DFT results

We ran r2SCAN on the a-Hf2Y2O7/Ga2AsSb interface (remark: a learned potential made the glass; this method failed its lab check) and found that its mass density of the insulator is 7.044 g/cc and its ε_∞ of the gate dielectric is 3.930.